Calculated properties

compound; space group; system; functional; remark; result
AgCuHgSiSe4; I-4; -; r2SCAN with spin–orbit coupling; The undoped crystal's own electrons and holes change the coefficient by 10 μV/K or more up to 10¹⁸ per cm³ at 300 K, up to 10¹⁹ at 600 K and up to 10²⁰ at 900 K, and the second set's often at heavier doping and lower temperature too. Those values, of which some even have their sign reversed, hang on the gap, and on giving electrons and holes the same relaxation time. r2SCAN usually makes a gap too narrow. HSE06 gives these bands a gap of 0.80 eV; "intrinsic electron or hole concentration at room temperature 1.8e+17 cm^-3; intrinsic electron or hole concentration at 600 K 2.8e+18 cm^-3; intrinsic electron or hole concentration at 900 K 1.2e+19 cm^-3"
ZrNi4P2; P42/mnm; -; DFT (r2SCAN); -; phonon energy ħω below which 50% of the resistivity ρ(77 K) arises 18 meV
L12 Pt3Zn; Pm-3m; -; DFT (r2SCAN); -; "Raman scattering efficiency of the most intense mode 0 ×10⁻⁹ per cm per sr; Raman scattering efficiency dS/dΩ summed over all modes 0 ×10⁻⁹ per cm per sr"
rhombohedral ordered Ga₀.₅Al₀.₅P; R3m; -; DFT (r2SCAN); -; specific heat cv at 298 K 0.530 J g⁻¹ K⁻¹
monoclinic Ba₂Ag₂HfSe₅; C2/m; p-type conduction; r2SCAN with spin–orbit coupling; The undoped crystal's own electrons and holes change the coefficient by 10 μV/K or more up to 10¹⁸ per cm³ at 600 K and up to 10¹⁹ at 900 K, and the second set's often at heavier doping and lower temperature too. Those values, of which some even have their sign reversed, hang on the gap, and on giving electrons and holes the same relaxation time. r2SCAN usually makes a gap too narrow. HSE06 gives these bands a gap of 0.85 eV; "maximum PF/τ at room temperature 3.1 ×10¹⁰ W/(m K² s); maximum PF/τ at 600 K 8.2 ×10¹⁰ W/(m K² s); maximum PF/τ at 900 K 15 ×10¹⁰ W/(m K² s)"
zinc-blende GaSb; F-43m; -; r2SCAN+rVV10 and r2SCAN; -; "dimensionless Fröhlich coupling strength for electrons 0.016; electron polaron stabilization energy 0.47 meV; polaron mass for electrons 0.029 m0; Fröhlich coupling constant α for holes 0.049; binding energy E_pol of a hole polaron 1.4 meV; effective mass of the hole polaron 0.29 m0"
ZnMnCr4S8; F-43m; -; DFT (r2SCAN); -; "rms atomic displacement of zinc per Cartesian direction at 298 K 0.090 angstrom; rms atomic displacement of manganese per Cartesian direction at 298 K 0.086 angstrom; rms atomic displacement of chromium per Cartesian direction at 298 K 0.074 angstrom; rms atomic displacement of sulfur per Cartesian direction at 298 K 0.079 angstrom"
orthorhombic IrSbS; Pca2₁; p-type conduction; HSE06 with spin–orbit coupling; -; "900 K Seebeck coefficient when doped to 1e+18 carriers per cubic centimeter 764 μV K⁻¹; 900 K Seebeck coefficient when doped to 1e+19 carriers per cubic centimeter 566 μV K⁻¹; 900 K Seebeck coefficient when doped to 1e+20 carriers per cubic centimeter 368 μV K⁻¹; 900 K Seebeck coefficient when doped to 1e+21 carriers per cubic centimeter 176 μV K⁻¹"